PBEsol run on Ca₂Ir₂GeSi [No. 99], neutral Ir-on-Ge antisite, supercell of 24 atoms finished: density of states N(E) averaged over approximately EF ± 0.4 eV = 0.486 states/eV per atom
HSE06 run on Nb3Fe7CoAl [P3m1] (remark: not the ground state) finished: density of states N(E) averaged over approximately EF ± 0.4 eV = 0.427 states/eV per atom, spin polarisation of the electronic states near the Fermi level = 24.66 %, maximum site-projected spin moment = 3.026 Bohr magnetons
r2SCAN+rVV10 run on TiIrCoGe [I-4m2] finished: formation energy = -0.56 eV/atom
HSE12s run on Ti₂Ni₂Ga [No. 127], (101) face, 9.6 Å thin film finished: vacuum work function = 3.60 eV